Within r²SCAN, YSc₂N₃ (No. 12) is found to have a crystal density of 4.90 g/cm³, an energy relative to competing phases of 57 meV per atom and a cohesive energy of 6.47 eV per atom.

TiTe₅ (No. 63) was studied in vdW-DF3-opt2, where its volume equals 31.2 Å^3/atom.

Within PBEsol, ScVGe (No. 139) is found to have a K0 of 120 GPa.

Within r2SCAN+U, CeCr(BO3)2 (R-3) is found to have a K0 of 162 GPa.

Within r²SCAN, Ba₂CuO₃ (No. 71) is found to have a largest atomic magnetic moment of 0.41 μB, a net magnetization of 0.00 T and an energetic preference for ferromagnetism over the lowest-lying alternative ordering of -50 meV per magnetic atom.

Within r²SCAN, the (001) facet of ThSn₂ (No. 63) is found to have a surface energy per unit area of 0.95 J m⁻².

Within DD-RSH-CAM, Al₂CS (No. 122) is found to have a calculated DD-RSH-CAM Eg(min. direct) − Eg(fundamental) of 0.00 eV.

Within r²SCAN, NaTi₂SbO₆ (No. 99) is found to have a crystal density of 4.38 g/cm³, an energy relative to competing phases of 43 meV per atom and a cohesive energy of 5.63 eV per atom.

Within r²SCAN, IrSi7O16 (C2) is found to have an enthalpy of formation of -2.64 eV per atom.

Within OFR2, MnSi₂ (No. 123) is found to have a calculated electronic band gap of 0.00 eV.

Within r2SCAN+rVV10, the (110) facet of Cu₂BeGeTe₄ (No. 121) is found to have a surface energy per unit area of 0.54 J m⁻².

ordered Na₂Se₀.₅S₀.₅ (No. 123) was studied in r2SCAN+rVV10, where its enthalpy of formation equals -1.26 eV per atom.

Ca₃PdAs₂ (No. 62) was studied in the study of doping limits (r2SCAN+rVV10, against HSE06's band edges), where its n-type doping limit below the conduction band minimum equals -0.28 eV, its p-type Fermi level limit above Ev equals -0.89 eV and its doping limit (lesser of n-type and p-type) equals -0.89 eV.

Within r²SCAN, Ta₂NbB₄ (No. 71) is found to have a crystal density of 11.41 g/cm³, an energy relative to competing phases of -3 meV per atom, a cohesive energy of 7.57 eV per atom and a DOS at EF of 0.25 per eV per atom.

Within an optimally tuned hybrid (PBE-based), Ba₂P₂S₆ (No. 14) is found to have a tuned fraction of short-range exact exchange of 33.1 % and a spread of the WF selected for tuning of 3.64 Å².

Within r²SCAN, Al₂Sn₂O₇ (No. 15) is found to have a shear elastic modulus of 50 GPa and a Young's modulus of 131 GPa.